First-principles data

[DFT-HSE06] diamond-cubic germanium, complex formed by substitutional sulfur and substitutional tin, lowest-energy configuration for each charge state: hydrostatic strain-induced shift in formation energy for charge state q = +1 at ΔV/V = -1.5%, with E_F at the valence band maximum = 101 meV, hydrostatic strain-induced shift in formation energy for charge state q = +1 at ΔV/V = +1.5%, with E_F at the valence band maximum = -100 meV, formation energy shift for q = +1 at E_F = E_V under -2% in-plane biaxial strain on (001), energetically preferred orientation = 241 meV, formation energy shift for q = +1 at E_F = E_V under +2% in-plane biaxial strain on (001), energetically preferred orientation = -22 meV, strain-induced shift in formation energy for the lowest-energy defect orientation, uniaxial stress along [110], -1% strain, q = +1, E_F = E_VBM = 91 meV, strain-induced shift in formation energy for the lowest-energy defect orientation, uniaxial stress along [110], +1% strain, q = +1, E_F = E_VBM = -23 meV
[DD-RSH-CAM] sinoite (disilicon dinitride oxide), cobalt substituting for silicon (remark: less sure for a partly filled d or f shell; a charge may not be stable; the carriers may be the host's own; the host's gap may be too wide; this method missed its lab check): E_CBM - E(2-/4-) = 0.07 eV